DFT results

With r²SCAN+rVV10 with HSE06 band edges, we obtain for Fm-3m Pd(100) on I-42d MgGeAs2(110) (remark: this method failed a lab check: a barrier's change between two metals on one substrate) an n-type Schottky barrier height of 0.686 eV and a p-type Schottky barrier height of 0.827 eV. Calculations on the Pd(110)/BiCuS₂(100) contact, lattice match 2 with r²SCAN+rVV10 with HSE06 band edges (remark: this method failed a lab check: a barrier's change between two metals on one substrate) yield an n-type Schottky barrier height of 0.591 eV and a p-type Schottky barrier height of 0.611 eV. Calculations on P63/mmc C(0001) on I4/mmm Sr4P2O(101) with r²SCAN+rVV10 with HSE06 band edges (remark: this method failed a lab check: a barrier's change between two metals on one substrate) yield an n-type Schottky barrier height of 1.60 eV and a p-type Schottky barrier height of 0.310 eV. Calculations on the ZrO₂(101) (tetragonal zirconia structure)–Bi(0001) interface with r²SCAN+rVV10 with HSE06 band edges yield an n-type Schottky barrier height of 1.65 eV. With r²SCAN+rVV10 with HSE06 band edges, we obtain for the HfC(100)/AgI(100) contact (remark: this method failed a lab check: a barrier's change between two metals on one substrate) an n-type Schottky barrier height of 1.12 eV and a p-type Schottky barrier height of 1.16 eV. Calculations on ErSi on Ge(111) with r²SCAN with HSE06 band edges (remark: 4f levels left out) yield an n-type Schottky barrier height of 0.490 eV and a p-type Schottky barrier height of 0.163 eV. Calculations on the Ta(110)/ZnSiAs₂(101) contact with r²SCAN+rVV10 with HSE06 band edges (remark: this method failed a lab check: a barrier's change between two metals on one substrate) yield an n-type Schottky barrier height of 1.03 eV and a p-type Schottky barrier height of 0.659 eV. With r²SCAN+rVV10 with HSE06 band edges, we obtain for the Fe₃Si(111)/Rb₂Se₃(110) contact (remark: this method failed a lab check: a barrier's change between two metals on one substrate) an n-type Schottky barrier height of 1.25 eV and a p-type Schottky barrier height of 0.299 eV. Calculations on the La₂O₃(0001) (A-type sesquioxide type)–K(110) interface with r²SCAN+rVV10 with HSE06 band edges yield an n-type Schottky barrier height of 0.737 eV. With r²SCAN+rVV10 with HSE06 band edges, we obtain for the Ti₃AlN(100)/CaIn₂P₂(0001) contact, lattice match 2 (remark: this method failed a lab check: a barrier's change between two metals on one substrate) an n-type Schottky barrier height of 1.23 eV and a p-type Schottky barrier height of -0.0889 eV. With r²SCAN+rVV10 with HSE06 band edges, we obtain for the Ag(111)/Ca₂GeO₄(010) contact, lattice match 2 (remark: this method failed a lab check: a barrier's change between two metals on one substrate) an n-type Schottky barrier height of 1.70 eV and a p-type Schottky barrier height of 3.76 eV. Calculations on P63/mmc Ti2InN(0001) on Imma Zn2SnO4(101) [spinel (111)] with r²SCAN+rVV10 with HSE06 band edges (remark: this method failed a lab check: a barrier's change between two metals on one substrate) yield an n-type Schottky barrier height of -0.560 eV and a p-type Schottky barrier height of 3.38 eV. With r²SCAN+rVV10 with HSE06 band edges, we obtain for the tetragonal MoO₂(101)/CaPdF₆(011̄2) contact (remark: this method failed a lab check: a barrier's change between two metals on one substrate) an n-type Schottky barrier height of 1.22 eV and a p-type Schottky barrier height of 3.22 eV. With r²SCAN with HSE06 band edges, we obtain for Ta on ZnSe(001) (remark: this method failed a lab check: a barrier's change between two contacts on one III–V crystal; this method failed a lab check: a barrier's change between two nitrides or other such compounds on Si or Ge) an n-type Schottky barrier height of 1.30 eV and a p-type Schottky barrier height of 0.995 eV. With r²SCAN+rVV10 with HSE06 band edges, we obtain for monolayer SnSe2 on Sc(0001) (remark: the sheet didn't stay whole; this method failed a lab check: a barrier's change between two contacts, against spectra) an n-type Schottky barrier height of 0.662 eV and a p-type Schottky barrier height of 0.773 eV. With r²SCAN+rVV10 with HSE06 band edges, we obtain for the PtIn₂(111)/Ba₂Bi₂O₅(101̄) contact (remark: this method failed a lab check: a barrier's change between two metals on one substrate) an n-type Schottky barrier height of 0.243 eV and a p-type Schottky barrier height of 2.49 eV. With r²SCAN+rVV10 with HSE06 band edges, we obtain for the TiGe₂(111)/GdNbO₄(110) contact, lattice match 2 (remark: this method failed a lab check: a barrier's change between two metals on one substrate; 4f levels left out) an n-type Schottky barrier height of 2.01 eV and a p-type Schottky barrier height of 3.18 eV. Calculations on the Mg(0001)/RbLuO₂(0001) contact, lattice match 3 with r²SCAN+rVV10 with HSE06 band edges (remark: this method failed a lab check: a barrier's change between two metals on one substrate) yield an n-type Schottky barrier height of 4.42 eV and a p-type Schottky barrier height of 0.745 eV. With r²SCAN with HSE06 band edges, we obtain for Na on AlGaSb2(001) (remark: this method failed a lab check: a barrier's change between two contacts on one III–V crystal; this method failed a lab check: a barrier's change between two nitrides or other such compounds on Si or Ge) an n-type Schottky barrier height of 0.720 eV and a p-type Schottky barrier height of 0.128 eV. With r²SCAN+rVV10 with HSE06 band edges, we obtain for monolayer antimonene/NiTe₂ (remark: this method failed a lab check: a barrier's change between two contacts, against spectra) an n-type Schottky barrier height of 0.834 eV and a p-type Schottky barrier height of 0.635 eV. Calculations on Pnma PtSi(101) on P63/mmc LaSeF(0001) with r²SCAN+rVV10 with HSE06 band edges (remark: this method failed a lab check: a barrier's change between two metals on one substrate) yield an n-type Schottky barrier height of 0.246 eV and a p-type Schottky barrier height of 2.20 eV. Calculations on the AlF₃(112̄0) (rhombohedral trifluoride type)–Ni(001) interface with r²SCAN+rVV10 with HSE06 band edges yield an n-type Schottky barrier height of 3.00 eV. With r²SCAN+rVV10 with HSE06 band edges, we obtain for the Ta₂C(011̄1)/PrNbO₄(010) contact (remark: this method failed a lab check: a barrier's change between two metals on one substrate; 4f levels left out) an n-type Schottky barrier height of 0.737 eV and a p-type Schottky barrier height of 4.50 eV. Calculations on the ScB₂(101̄1)/CaO(100) contact with r²SCAN+rVV10 with HSE06 band edges (remark: this method failed a lab check: a barrier's change between two metals on one substrate) yield an n-type Schottky barrier height of 1.97 eV and a p-type Schottky barrier height of 3.34 eV.